DFT results

formula & symmetry & system & functional & remark & result \\
\hline
VPd₇ & #139 & (110)-plane biaxial strain: +1% & r²SCAN & - & strain-induced change in total energy 3.025 meV per atom; mean biaxial stress (tension positive) 3.224 GPa \\
ScRuZn₅ & #123 & +2.4% biaxial strain in (001), no Poisson relaxation & MACE-MPA-0 (machine-learned potential) & doubtful: it relaxed to a cell whose proportions differ from the given one's by over 8% & strain-induced change in total energy 9.961 meV per atom; mean biaxial stress (tension positive) 3.609 GPa \\
CoSn₂ & #140 & +3% uniaxial deformation along [100] & SevenNet-0 (machine-learned potential) & - & strain-induced change in total energy 2.618 meV per atom; stress along the uniaxial loading direction (positive for tension) 1.432 GPa \\
Li₄CrFe₃O₈ & #10 & (001)-plane biaxial strain: -0.8% & GGA-PBEsol & doubtful & strain-induced change in total energy 1.432 meV per atom; mean biaxial stress (tension positive) -3.091 GPa \\
Co₇Ag & #42 & (001)-plane biaxial strain: +1% & MACE-MPA-0 (machine-learned potential) & - & strain-induced change in total energy 2.189 meV per atom; mean biaxial stress (tension positive) 2.923 GPa \\
akimotoite (MgSiO₃) & #148 & (112̄0)-plane biaxial strain: +3% & rigid-ion Morse (force field) & - & strain-induced change in total energy 12.82 meV per atom; mean biaxial stress (tension positive) 6.371 GPa \\
In₆Al₃GaP₁₀ & #6 & (100)-plane biaxial strain: -3% & MACE-MPA-0 (machine-learned potential) & - & strain-induced change in total energy 21.09 meV per atom; mean biaxial stress (tension positive) -4.734 GPa \\
LaYNi2Ge4 & Amm2 & -0.75% biaxial strain in the (001) plane & PET-OMAD-S (machine-learned potential) & - & strain-induced change in total energy 0.834 meV per atom; mean biaxial stress (tension positive) -0.967 GPa \\
Pb₆Cd₄Se₄TeS₅ & #6 & -4.5% [100] uniaxial strain, lateral dimensions fixed & SevenNet-0 (machine-learned potential) & - & strain-induced change in total energy 10.11 meV per atom; stress along the uniaxial loading direction (positive for tension) -2.656 GPa \\
HfRh₄In₂Si & #123 & (001)-plane biaxial strain: +2% & r2SCAN+SOC & doubtful & strain-induced change in total energy 6.841 meV per atom \\
Ga₂PAs & #8 & (010)-plane biaxial strain: +3% & GGA-PBEsol & - & strain-induced change in total energy 19.25 meV per atom; mean biaxial stress (tension positive) 4.631 GPa \\
Cu₄Zr₂Te₅S & #8 & (001)-plane biaxial strain: +1.5% & GGA-PBEsol & - & strain-induced change in total energy 3.044 meV per atom; mean biaxial stress (tension positive) 1.413 GPa \\
Zn₇Cu & #69 & (010)-plane biaxial strain: -3% & HSE06 & doubtful & strain-induced change in total energy 9.029 meV per atom \\
URuGa & #189 & +1.5% uniaxial deformation along [0001] & PET-OMat-S (machine-learned potential) & - & strain-induced change in total energy 1.578 meV per atom; stress along the uniaxial loading direction (positive for tension) 1.891 GPa \\
rhombohedral GeTe & - & sheared by +4.5% between the [11̄00] and [112̄0] axes & GGA-PBEsol & - & strain-induced change in total energy 7.176 meV per atom; tangential stress 1.942 GPa \\
B6As5Sb & Cm & +2% biaxial strain in the (001) plane & CHGNet 0.3.0 (machine-learned potential) & - & strain-induced change in total energy 4.709 meV per atom; mean biaxial stress (tension positive) 2.448 GPa \\
Mn₃CoFe₆Ni₆ & #107 & -1.5% uniaxial deformation along [001] & MACE-MPA-0 (machine-learned potential) & - & strain-induced change in total energy 1.094 meV per atom; stress along the uniaxial loading direction (positive for tension) -1.974 GPa \\
Na₄K₂I₅Cl & #12 & sheared by +3.6% between the [010] and [001] axes & PET-OMat-S+D3(BJ) (machine-learned potential) & - & strain-induced change in total energy 1.235 meV per atom; tangential stress 0.324 GPa \\
Cu₂CdSiSe₂Te₂ & #42 & (100)-plane biaxial strain: -1.5% & PET-OMAD-S (machine-learned potential) & - & strain-induced change in total energy 3.281 meV per atom; mean biaxial stress (tension positive) -1.439 GPa \\
PbCdSTe & #160 & (0001)-plane biaxial strain: -1.5% & GGA-PBEsol & - & strain-induced change in total energy 3.325 meV per atom; mean biaxial stress (tension positive) -1.341 GPa \\
Cs₂KSnOF₅ & #107 & -1.6% uniaxial deformation along [110] & CHGNet 0.3.0+D3(BJ) (machine-learned potential) & - & strain-induced change in total energy 1.007 meV per atom; stress along the uniaxial loading direction (positive for tension) -1.018 GPa \\
Ti₃Pd₅ & #123 & +2.4% uniaxial deformation along [100] & PET-OMat-S (machine-learned potential) & - & strain-induced change in total energy 0.348 meV per atom; stress along the uniaxial loading direction (positive for tension) 0.301 GPa \\
BaCu₂O₂ & #141 & (001)-plane biaxial strain: +1% & rigid-ion Morse (force field) & doubtful: it relaxed to a cell whose proportions differ from the given one's by over 8% & strain-induced change in total energy 0.759 meV per atom; mean biaxial stress (tension positive) 0.736 GPa \\
SrSnO₃ & #74 & (100)-plane biaxial strain: +2% & rigid-ion Morse (force field) & - & strain-induced change in total energy 9.631 meV per atom; mean biaxial stress (tension positive) 5.577 GPa \\
Nb₄WCr₃N₄ & #38 & +0.5% uniaxial deformation along [100] & MACE-MPA-0 (machine-learned potential) & - & strain-induced change in total energy 0.267 meV per atom; stress along the uniaxial loading direction (positive for tension) 1.494 GPa \\
BaVNiP2 & I-4m2 & +1% biaxial strain in the (001) plane & MACE-MPA-0 (machine-learned potential) & - & strain-induced change in total energy 1.406 meV per atom; mean biaxial stress (tension positive) 1.129 GPa \\
SrSb₄O₆Br₂ & #139 & +1.5% biaxial strain in (001), no Poisson relaxation & vdW-DF3-opt1 & - & strain-induced change in total energy 4.753 meV per atom; mean biaxial stress (tension positive) 3.018 GPa \\
CoIn3 & P42/mnm & +1.6% biaxial strain in the (100) plane & PET-MAD-S 1.6 (machine-learned potential) & - & strain-induced change in total energy 3.822 meV per atom; mean biaxial stress (tension positive) 1.822 GPa \\
LaScAl₂O₆ & #164 & +0.5% uniaxial deformation along [112̄0] & optB88-vdW & - & strain-induced change in total energy 0.111 meV per atom; stress along the uniaxial loading direction (positive for tension) 0.585 GPa \\
La2YScO6 & P-6m2 & -2% uniaxial strain along [0001] & r²SCAN & - & strain-induced change in total energy 8.230 meV per atom; stress along the uniaxial loading direction (positive for tension) -6.553 GPa \\
In₄Ga₂P₅As & #156 & +1.5% uniaxial deformation along [11̄00] & PET-MAD-S 1.6 (machine-learned potential) & - & strain-induced change in total energy 1.440 meV per atom; stress along the uniaxial loading direction (positive for tension) 1.296 GPa \\
BaTiAs₂O₈ & #147 & +4.5% biaxial strain in (0001), no Poisson relaxation & GGA-PBEsol & - & strain-induced change in total energy 13.73 meV per atom; mean biaxial stress (tension positive) 3.312 GPa \\